When a vacancy of Al next to a vacancy of O in rhombohedral LaAlO3 (space group R-3c) is calculated with hybrid DFT (HSE06) (remark: the host may rearrange around v_Al–v_O(+3); the host may rearrange around v_Al–v_O(+2); a level of v_Al–v_O may be missing), the charge-state transition level (3+/2+) referenced to the VBM is 0.47 eV and the charge-state transition level (3+/2+) under the CBM is 4.99 eV.

We ran DFT (r2SCAN) on Mg3AuZn2 (space group Cmmm) and found that its electric field gradient Vzz at Au is 2.49 ×10²¹ V/m², its asymmetry parameter η of the Au EFG tensor is 0.50, its abs(CQ) for Au is 32.9 MHz and its maximum gold nuclear quadrupole resonance (NQR) frequency is 17.1 MHz.

We ran DFT (r2SCAN) on EuAuIn₂ (space group No. 63) and found that its electric field gradient Vzz at Au is -5.16 ×10²¹ V/m² and its asymmetry parameter η of the Au EFG tensor is 0.93.

When Ni9CuSn2 (space group P4/mmm) is calculated with r2SCAN + SOC, the magnetic anisotropy energy density is 0.11 MJ/m³, the MCA energy is 0.020 meV per magnetic atom, the μ₀H_a is 1.2 T, the magnetic hardness parameter κ is 1.58 and the BH_max limit is 11 kJ/m³.

When hole-type charge carriers in Sr₈Cu₃In₄N₅ (space group No. 71) is calculated with r2SCAN + SOC (remark: The undoped crystal's own electrons and holes change the coefficient by 10 μV/K or more up to 10²⁰ per cm³ at 300 K, up to 10²¹ at 600 K and up to 10²¹ at 900 K, and the second set's often at heavier doping and lower temperature too. Those values, of which some even have their sign reversed, hang on the overlap, and on giving electrons and holes the same relaxation time. r2SCAN can close a real gap), the thermopower at 600 K for a doping level of 1e+18 cm⁻³ is -4 uV/K, the thermopower at 600 K for a doping level of 1e+19 cm⁻³ is -3 uV/K, the thermopower at 600 K for a doping level of 1e+20 cm⁻³ is -1 uV/K and the thermopower at 600 K for a doping level of 1e+21 cm⁻³ is 24 uV/K.

When K₂NaScBi₂ (space group No. 72) is calculated with r2SCAN+rVV10 shifted to the HSE06 gap, the direct absorption coefficient at 589 nm is 9.6 per μm.

When CrPt₉Zn₂ (space group No. 123) is calculated with r2SCAN + SOC, the Cr orbital moment for magnetization along the b axis is 0.100 Bohr magnetons and the orbital contribution to the Cr magnetic moment with spins oriented along the a axis is 0.089 Bohr magnetons.

We ran r2SCAN+rVV10 on MgBeSn₂As₄ (space group No. 82) and found that its u_rms,∥c(As, 298 K) is 0.094 Å and its u_rms,⊥c(As, 298 K) is 0.097 Å.

When VRhSi (space group No. 62) is calculated with r2SCAN + SOC, the V orbital magnetic moment (spin quantization axis along c) is -0.003 Bohr magnetons.

We ran DFT (r2SCAN) on BaPdAuGa2 (space group P4/nmm) and found that its electric field gradient Vzz at Au is -4.19 ×10²¹ V/m² and its asymmetry parameter η of the Au EFG tensor is 0.00.

When Na2PmBiS4 (space group P2/m) is calculated with DFT (r2SCAN) (remark: 4f levels left out), the calculated band gap with SOC is 1.84 eV and the calculated lowest direct energy gap with spin–orbit effects is 2.03 eV.

When Cu₃Mn₃Se₈ (space group No. 166) is calculated with r2SCAN + SOC, the Mn orbital magnetic moment (spin quantization axis along c) is 0.023 Bohr magnetons and the orbital contribution to the Mn magnetic moment with spins oriented along the a axis is 0.024 Bohr magnetons.